DFT results

Compound  Space group  System  Theory  Remark  Computed direct band gap [eV]  expt.
ZnTiN2  Pna21  (010) surface, 16.2 Å film  HSE06 hybrid DFT  -  3.385  -
Cd2HgSe2Te  Cm  (010) surface, 6.6 Å film  SG4  -  1.233  -
Cs4KH5  -  (11-20) film, about 9 Å thick (on the ordered crystal's own axes), with Tl for the outermost Cs  PBEsol+D3(BJ)  -  1.856  -
cubic barium fluoride (110) surface  Fm-3m  10.9 Å film  HISS+SOC  -  8.115  bulk BaF2 (fluorite, Fm-3m): smallest direct gap = 11.0 eV (single crystal, Γ15-Γ1 interband transition, above exciton peak, reflection spectra)
InSiS₃  C2/m  2D sheet, 2 layers  DFT-LDA  -  1.372  -
AuAlS₂ (10-10) surface  R-3m  10.2 Å film  HSE06 hybrid DFT  doubtful: the gap is so narrow that the bands may be crossed or inverted  0.132  -
Ba3MgGe2  Ibam  -  HSE12+SOC  -  0.660  -
InRhO₃  Pnma  -  HSE03  -  1.985  -